Simulation summary

At the r²SCAN level, substitutional Cl on Ni sites at the Σ3 (112)[1-10] STGB in CsCl-structured NiAl (4.98 solute atoms per nm²) shows a shortest Cl-Ni contact of 2.33 Å, a shortest Cl-Al contact of 2.37 Å, a Bader partial charge on the Cl solute of -1.17 e and a solute-induced expansion normal to the boundary (relative to the clean boundary) of 0.41 Å.